Calculated properties

DFT-r2SCAN predicts that ScAuAs2 (P4/nmm) has an absorption cross section per unit volume of a small sphere in water from 400 to 700 nm of 14 μm²/μm³ and an absorption cross section per unit volume of a small sphere in water from 700 to 1350 nm of 4.7 μm²/μm³.
r2SCAN+U gives CrAlLa2O6 (C2/m, monoclinic) a site-averaged Cr spin moment (incl. induced contributions) of 3 μ_B.
DFT-r2SCAN gives In4Au3Ca2Ge2 (Cmmm, orthorhombic) an average volume per atom of 23.4 Å^3/atom.
DFT-r2SCAN gives Ga2HfGe (I4/mmm, tetragonal) a η_Q(Ge) of 0.00, an unsigned quadrupole coupling constant (QCC) of Ge of 97.4 MHz and a Ge NQR frequency ν_NQR (highest line) of 16.2 MHz.